Simulation summary

compound  case  method  remark  result
bare W(110)  reaction Ta(NMe2)5 → Ta(NMe2)4* + NMe2* (Ta(NMe2)5 = pentakis(dimethylamido)tantalum) at a full inhibitor layer of butanethiol (bound by BuSH → C4H9S* + ½ H2; 6.1 per nm²), less one molecule per cell,, 1.48 nm² cell, gas at 10 Pa  transition-state theory on rev-vdW-DF2//r2SCAN+rVV10  not checked against measurements; from a constrained structure, not a true saddle; the inhibitors move aside, over an unknown barrier; the reference layer relaxed to a lower form; with estimated vibrations  activation energy of the reaction from the adsorbed state, from the local Arrhenius slope at 250 °C 8.02 eV; log10[k(250 °C)/s⁻¹] for the adsorbed precursor state reacting -67.7; log10 of the reactive sticking probability at 250 °C -82.8
β-Si3N4(0001) slab with surface densities of 6.0 nm⁻² for Cl and 6.0 nm⁻² for NH  reaction Cl* + HfCp(NMe2)3 → NMe2* + Hf(C5H5)Cl(NMe2)2 (HfCp(NMe2)3 = (cyclopentadienyl)tris(dimethylamido)hafnium), surface cell area 1.50 nm², p = 10 Pa  transition-state theory on ωB97M-V//r2SCAN+rVV10  r2SCAN+rVV10 missed its lab check on sticking probabilities  activation energy of the reaction from the adsorbed state, from the local Arrhenius slope at 250 °C 2.66 eV; log10[k(250 °C)/s⁻¹] for the adsorbed precursor state reacting -17.1; log k_b (base 10, backward reaction, s⁻¹) at 250 °C -23.0; log10 of the reactive sticking probability at 250 °C -29.9
theta-TaN(0001), NH-terminated, with NH filling all sites of the next N layer  reaction Mo(CO)6 → Mo(CO)5* + CO, surface cell area 0.89 nm², p = 10 Pa  transition-state theory on r2SCAN+rVV10  this method missed its lab check on sticking probabilities; a structure isn't fully relaxed  activation energy of the reaction from the adsorbed state, from the local Arrhenius slope at 250 °C 1.36 eV; log10(A / s⁻¹) for the reaction from the adsorbed state at 250 °C 13.9; log10[k(250 °C)/s⁻¹] for the adsorbed precursor state reacting 0.8; log10 of the reactive sticking probability at 250 °C -12.3
OH-terminated amorphous HfO2 (6.7 OH nm⁻²)  reaction O-H* + HfCl4 → O-HfCl3* + HCl at a full inhibitor layer of CF3C2H4SH (bound by CF3C2H4SH + OH* → C3H4SF3* + H2O; 3.3 per nm²), less one molecule per cell,, surface cell area 1.19 nm², p = 10 Pa  transition-state theory on ωB97M-V//r2SCAN+rVV10  not checked against measurements; one patch of a glass that a learned potential made; with estimated vibrations  activation energy of the reaction from the adsorbed state, from the local Arrhenius slope at 250 °C 0.95 eV; log10[k(250 °C)/s⁻¹] for the adsorbed precursor state reacting 3.9; log k_b (base 10, backward reaction, s⁻¹) at 250 °C 10.6; Arrhenius activation energy for product desorption into the gas phase at 250 °C 0.18 eV; base-10 logarithm of the product desorption rate constant in s⁻¹ at 250 °C 12.5; log10 of the reactive sticking probability at 250 °C 0.0
pristine Cu(111)  reaction SiH(NMe2)3 → Si(NMe2)3* + H* (SiH(NMe2)3 = tris(dimethylamino)silane) at a full inhibitor layer of butanethiol (bound by BuSH → C4H9S* + ½ H2; 6.1 per nm²), less one molecule per cell,, surface cell area 1.48 nm², p = 10 Pa  transition-state theory on optB88-vdW//r2SCAN+rVV10  not checked against measurements; a surface atom is drawn up, over an unknown barrier; from a constrained structure, not a true saddle; with estimated vibrations  activation energy of the reaction from the adsorbed state, from the local Arrhenius slope at 250 °C 3.08 eV; log10[k(250 °C)/s⁻¹] for the adsorbed precursor state reacting -17.6; log10 of the reactive sticking probability at 250 °C -30.1
pristine (100) surface of TiN  reaction [C4H9S]* + AlH3(NMe3) → H* + [C4H9S]AlH2(NMe3) (AlH3(NMe3) = trihydrido(trimethylamine)aluminium) at a full inhibitor layer of butanethiol (bound by BuSH → C4H9S* + ½ H2; 5.6 per nm²), less one molecule per cell,, surface cell area 1.78 nm², p = 10 Pa  transition-state theory on r2SCAN+rVV10  not checked against measurements; from a constrained structure, not a true saddle; its electronic state is in doubt; the products lie above the transition state; the reference layer relaxed to a lower form; the top may be a constrained point on the way into the layer; with estimated vibrations  activation energy of the reaction from the adsorbed state, from the local Arrhenius slope at 250 °C 0.46 eV; log10(A / s⁻¹) for the reaction from the adsorbed state at 250 °C 12.1; log10[k(250 °C)/s⁻¹] for the adsorbed precursor state reacting 7.6
amorphous SiO2 slab bearing 4.1 surface Si-CH3 groups per nm²  reaction Mo(PhEt)2 → Mo(PhEt)* + PhEt (Mo(PhEt)2 = bis(ethylbenzene)molybdenum), surface cell area 1.45 nm², p = 10 Pa  transition-state theory on r2SCAN+rVV10  this method missed its lab check on sticking probabilities; a higher saddle may lie on the way; a lower path may exist; an unconfirmed saddle; from a constrained structure, not a true saddle; may include the release of crowding strain; one patch of a glass that a learned potential made; the slab may have a lower form  activation energy of the reaction from the adsorbed state, from the local Arrhenius slope at 250 °C 1.71 eV; log10(A / s⁻¹) for the reaction from the adsorbed state at 250 °C 13.7; log10[k(250 °C)/s⁻¹] for the adsorbed precursor state reacting -2.8; log10 of the reactive sticking probability at 250 °C -21.0
pristine Ru(0001)  reaction Cu(hfac)2 → C10HCuF12O4* + H* (by C-H scission; Cu(hfac)2 = bis(hexafluoroacetylacetonato)copper), surface cell area 1.57 nm², p = 10 Pa  transition-state theory on r2SCAN+rVV10  this method missed its lab check on sticking probabilities; crowded by its periodic images; the adsorbed molecule has a nearly broken bond  activation energy of the reaction from the adsorbed state, from the local Arrhenius slope at 250 °C 1.43 eV; log10(A / s⁻¹) for the reaction from the adsorbed state at 250 °C 13.5; log10[k(250 °C)/s⁻¹] for the adsorbed precursor state reacting -0.3